First-principles data

Compound & System & Method & Remark & Outward kinetic energy left to the F once it has escaped (estimated after a recoil of 7.563 eV) [eV] & Outward kinetic energy left to the F once it has escaped (estimated after a recoil of 8.364 eV) [eV] \\
\hline
fluorine-modified silicon (100) (starting surface: clean, p(2×2) asymmetric dimers, amount added: 13.5 atoms/nm²) & recoil ejection of F from the surface, topmost F, bonded to 1 surface Si atom, initial velocity along the outward normal, 1.18 nm² supercell, T = 0 K & r²SCAN molecular dynamics & not checked against measurements & 0.21 & 1.29 \\